Computed values

CaCu5-type SrCu5, single-crystalline, (0001) top surface, I ∥ [11-20], specularity parameter p = 0 at all surfaces / r2SCAN + a Boltzmann size-effect model (remark: not checked against measurements; its bulk resistivity comes from a calculation that missed its lab check) / square-wire resistivity at 295 K (5 nm wide): 35.8 μΩ cm / square-wire resistivity at 295 K (10 nm wide): 25.0 μΩ cm / square-wire resistivity at 295 K (20 nm wide): 19.3 μΩ cm